{"formula": "In2GeTe", "sg": "I-42d, tetragonal", "xc": "r²SCAN+D3(BJ)", "remark": "doubtful: the gap is so narrow that the bands may be inverted", "conduction-band effective mass [m0]": 0.02}
{"formula": "GaAlPAs", "sg": "Pmm2, orthorhombic", "xc": "DFT-HSE06", "calculated band gap [eV]": 1.91}